Computed values

| Crystal | Space group | Method | Remark | Relative energy taking the Pmm2 atomic ordering with 0% unlike-species pairs as zero [meV atom⁻¹] |
|---|---|---|---|---|
| Nb2WReS8 | Pm | SG4 | doubtful: it includes the strain energy of another functional's geometry | -108.8 |